First-principles data

## AgAl$_{12}$Zn$_{7}$ in R$\bar{3}$, rhombohedral
r2SCAN results
reflectance at a wavelength of 450 nm: 90 %
reflectance at a wavelength of 550 nm: 91 %
reflectance at a wavelength of 633 nm: 91 %
reflectance at a wavelength of 650 nm: 91 %

## MgRuY in P2$_{1}$/c, monoclinic
r2SCAN results
reflectance at a wavelength of 450 nm: 56 %
reflectance at a wavelength of 550 nm: 55 %
reflectance at a wavelength of 633 nm: 58 %
reflectance at a wavelength of 650 nm: 58 %

## Ga$_{5}$RhSc$_{2}$ in I4/mmm, tetragonal
r2SCAN results
reflectance at a wavelength of 450 nm: 55 %
reflectance at a wavelength of 550 nm: 58 %
reflectance at a wavelength of 633 nm: 61 %
reflectance at a wavelength of 650 nm: 61 %

## Fe2RuGe in Pmmm
r2SCAN results
reflectance at a wavelength of 450 nm: 56 %
reflectance at a wavelength of 550 nm: 55 %
reflectance at a wavelength of 633 nm: 56 %
reflectance at a wavelength of 650 nm: 56 %

## AgBaSn in P6$_{3}$/mmc, hexagonal
r2SCAN results
reflectance at a wavelength of 450 nm: 15 %
reflectance at a wavelength of 550 nm: 58 %
reflectance at a wavelength of 633 nm: 64 %
reflectance at a wavelength of 650 nm: 64 %

## TiMo2 in Fmmm
r2SCAN results
reflectance at a wavelength of 450 nm: 54 %
reflectance at a wavelength of 550 nm: 60 %
reflectance at a wavelength of 633 nm: 62 %
reflectance at a wavelength of 650 nm: 62 %

## Ag$_{9}$Bi$_{2}$Sr in R$\bar{3}$m, rhombohedral
r2SCAN results
reflectance at a wavelength of 450 nm: 52 %
reflectance at a wavelength of 550 nm: 63 %
reflectance at a wavelength of 633 nm: 69 %
reflectance at a wavelength of 650 nm: 70 %

## BiIn$_{2}$O$_{8}$Te in Cmmm, orthorhombic
r2SCAN results
reflectance at a wavelength of 450 nm: 17 %
reflectance at a wavelength of 550 nm: 15 %
reflectance at a wavelength of 633 nm: 13 %
reflectance at a wavelength of 650 nm: 13 %

## GaYZn in P6$_{3}$/mmc, hexagonal
r2SCAN results
reflectance at a wavelength of 450 nm: 39 %
reflectance at a wavelength of 550 nm: 43 %
reflectance at a wavelength of 633 nm: 55 %
reflectance at a wavelength of 650 nm: 57 %

## TaTe$_{4}$Ti in P$\bar{3}$m1, trigonal
r2SCAN+rVV10 results
reflectance at a wavelength of 450 nm: 32 %
reflectance at a wavelength of 550 nm: 34 %
reflectance at a wavelength of 633 nm: 36 %
reflectance at a wavelength of 650 nm: 37 %

## C14 MgCo2 in P63/mmc
r2SCAN results
reflectance at a wavelength of 450 nm: 64 %
reflectance at a wavelength of 550 nm: 61 %
reflectance at a wavelength of 633 nm: 63 %
reflectance at a wavelength of 650 nm: 64 %

## Rh$_{5}$Sc$_{3}$Si$_{2}$ in P4/mbm, tetragonal
r2SCAN results
reflectance at a wavelength of 450 nm: 42 %
reflectance at a wavelength of 550 nm: 42 %
reflectance at a wavelength of 633 nm: 52 %
reflectance at a wavelength of 650 nm: 54 %